rev-vdW-DF2 run on cyclo[C(CH(CH3)2)CHCC(CH3)(O)CHCH]_ad → cyclo[C(CH(CH2)(CH3))CHCC(CH3)(O)CHCH]_ad + H_ad on the (10-15) surface of Ru finished: dTS(C-H), breaking bond = 1.50 angstrom, TS imaginary mode frequency with a frozen slab (absolute value) = 974 cm-1, q_Bader(ads) at the TS = -1.24 e, ZPE correction to the forward barrier = -0.15 eV
rev-vdW-DF2 run on the reaction CHCHCHCC* → CCHCHCC* + H* on Mo(111) finished: dTS(C-H), breaking bond = 1.63 angstrom, TS imaginary mode frequency with a frozen slab (absolute value) = 1072 cm-1, q_Bader(ads) at the TS = -2.45 e, ZPE correction to the forward barrier = -0.19 eV